DFT results

DFT (LDA) predicts that a neutral O vacancy (site 2 of 6) in Hf3Zr3N4O6 (space group Cm) (32-atom cell, from the pure elements) (remark: doubtful: it includes the strain energy of another functional's geometry) has a formation energy E_f of 7.46 eV.
LDA (VWN) gives NiCoPd6 (space group P4/mmm) a net magnetization of 0.53 μ_B/atom.
DFT-r2SCAN predicts that Zr3Si3N8 (space group R3) has a calculated widest DOS gap near the Fermi level E_F of 2.950 eV and a calculated energy of the lowest unoccupied state relative to the highest occupied state of 2.950 eV.
MEAM (force field) predicts that a CsCl-type TiCo(110) slab (4.2 Å film) has a specific surface energy of 2.53 J/m^2.
DFT-PBE predicts that TaWMo (space group Fmm2, #42) has a density of states N(E) averaged over approximately E_F ± 0.2 eV of 0.475 states/eV per atom and a mean Fermi velocity ⟨v_F⟩ of 7.709 10⁵ m/s.
DFT-PBEsol gives a CrB₄(110) slab (space group Immm, #71) (7.3 Å film) (remark: doubtful) a mean distance to the closest neighbouring atom of 1.768 Å, a height difference between the highest and lowest nuclei in the film of 5.550 Å and a shortest interatomic distance d_min of 1.641 Å.
DFT-PBE predicts that a neutral arsenic-on-gallium antisite defect (As_Ga) (next to 2 As and 2 Sb) in Ga₃AsSb₂ (space group Imm2, #44) (30-atom cell, from the pure elements) has a formation energy E_f of 1.37 eV.
DFT-PBE gives a PdNi₂(10-10) slab (space group P-3m1, #164) (4.6 Å film) a mean distance to the closest neighbouring atom of 2.428 Å, a height difference between the highest and lowest nuclei in the film of 3.249 Å and a shortest interatomic distance d_min of 2.366 Å.
DFT (LDA) predicts that a neutral S vacancy (site 3 of 4) in NbW2MoS8 (space group P-6m2) (36-atom cell) has a density of states N(E) averaged over approximately E_F ± 0.4 eV of 0.210 states/eV per atom.
DFT-HSE06 gives a sheet of MgCdCl2Br2 (space group Cm) (3 layers) a calculated smallest direct gap of 4.803 eV.
PET-OMAD-S (machine-learned potential) predicts that a Ti₂Mo₂CN(100) slab (space group I-4m2, #119) (6.3 Å film) has a specific surface energy of 2.12 J/m^2.
optB86b-vdW predicts that a TlAlPAs(11-20) slab (space group P3m1, #156) (8.2 Å film) has an ionization energy of 5.28 eV.
DFT (LDA) predicts that LaIn (space group I4/mmm, #139) has a density of states N(E) averaged over approximately E_F ± 0.4 eV of 0.917 states/eV per atom.
BLYP predicts that a neutral barium vacancy (V_Ba) (site 1 of 2) in 4H-BaMnO₃ (40-atom cell) (remark: not the ground state) has a cell spin magnetic moment of 22 Bohr magnetons and a largest local magnetic moment (spin contribution) of 2.582 Bohr magnetons.
DFT-r2SCAN gives an In₃AsSb₂(10-10) slab (space group P-3m1, #164) (10.6 Å film) (remark: doubtful: it includes the strain energy of another functional's geometry) a specific surface energy of 0.56 J/m^2.
DFT-PBEsol gives neutral hydrogen at an interstitial site (Hᵢ) in Ge₂SSe (space group R3m, #160) (28-atom cell, from the pure elements) (remark: doubtful: it includes the strain energy of another functional's geometry) a formation energy E_f of 1.34 eV.
MACE-MPA-0 (machine-learned potential) gives a niobium-for-vanadium substitution (Nb_V) in HfVS₄ (space group P-3m1, #164) (1 in 4) (remark: doubtful: it includes the strain energy of another functional's geometry) a ΔE_sub of -0.73 eV.
SCAN gives CsK₃ (space group P4/mmm, #123) a density of states N(E) averaged over approximately E_F ± 0.4 eV of 0.838 states/eV per atom.
DFT-PBEsol gives a germanium-for-gallium substitution (Ge_Ga) in Ir₄In₅Ga₃ (space group P-43m, #215) (1 in 6) a density of states N(E) averaged over approximately E_F ± 0.4 eV of 0.459 states/eV per atom.
DFT (LDA) predicts that a Te-I(0001) slab (15.9 Å film) (remark: doubtful: it includes the strain energy of another functional's geometry) has a specific surface energy of 0.46 J/m^2.
DFT (LDA) gives InAs (space group P3m1) a calculated energy of the lowest unoccupied state relative to the highest occupied state of 0.000 eV.
DFT-r2SCAN gives MoReS₂Te₂ (space group Imm2, #44) a unit cell dimension a of 7.027 Å, a b-axis lattice constant of 7.350 Å and a cell length c of 10.31 Å.
DFT-r2SCAN gives hcp In a density of states N(E) averaged over approximately E_F ± 0.4 eV of 0.465 states/eV per atom.
SevenNet-0 (machine-learned potential) predicts that Rb₂HfI₃Cl₃ (space group Fmm2, #42) has a maximum phonon frequency at Γ (simulation cell) of 297.2 cm⁻¹.
SevenNet-0 (machine-learned potential) predicts that CsKSe (space group F-43m, #216) has an aggregate compressional wave velocity V_P of 2.507 km/s, a polycrystalline shear wave velocity of 1.155 km/s and a θ_D from elastic constants of 108.3 K.
DFT-PBE predicts that a WC-type NbN(11-20) slab (8.8 Å film) (remark: doubtful: it includes the strain energy of another functional's geometry) has a specific surface energy of 2.90 J/m^2.
DFT-PBEsol predicts that Co₃Ir₆Ag₂Cu (space group Pm, #6) has a volume of 13.4 Å³ per atom.
DFT (LDA) predicts that a LuIn₃(111) slab (space group Pm-3m, #221) (5.2 Å film) (remark: doubtful) has a density of states N(E) averaged over approximately E_F ± 0.2 eV of 0.774 states/eV per atom.
revPBE predicts that the (11-20) surface of delta-WN (space group P-6m2) (4.3 Å film) has a density of states N(E) averaged over approximately E_F ± 0.2 eV of 0.679 states/eV per atom.
Experiment gives VO2 (P21/c) a work function of 4.81 eV. DFT-PBE gives a rutile VO₂(100) slab (space group P4₂/mnm, #136) (13.6 Å film) a work function of 5.62 eV.
DFT-PBE predicts that the (010) facet of lautite (CuAsS) (3.8 Å film) has a specific surface energy of 0.31 J/m^2.
DFT (LDA) predicts that the (100) surface of CaPd2As2 (space group I4/mmm) (6.4 Å film) (remark: doubtful) has a density of states N(E) averaged over approximately E_F ± 0.2 eV of 0.412 states/eV per atom.